Computed values

| compound | system | method | remark | result |
|---|---|---|---|---|
| polar orthorhombic (Pca21) Hf0.5Zr0.5O2 with Te on 6.25% of the cation sites | stress-free, one quasi-random Hf15Zr15Te2O64 cell, uniform polarization reversal with the polar and spacer layers swapping roles | DFT (PBEsol) | the same calculation in r2SCAN+rVV10 missed its lab check; another path to the same state is lower; real films switch at far lower fields | intrinsic coercive field from the maximum slope of the switching path, forward 16.1 MV/cm; intrinsic coercive field for backward switching, from the steepest slope of the energy path 14.9 MV/cm |
| Ge-alloyed polar Pca2₁ Hf0.5Zr0.5O2 with Ge on 6.25% of cation sites | single-domain (111) epitaxial film at -1% in-plane biaxial strain, single Hf15Zr15Ge2O64 SQS, 1 ∥ long axis, 3 ∥ polarization defined relative to the fluorite phase | DFT (r2SCAN) | not checked against measurements | second-order elastic constant C44 84 GPa; second-order elastic constant C55 63 GPa; second-order elastic constant C66 109 GPa |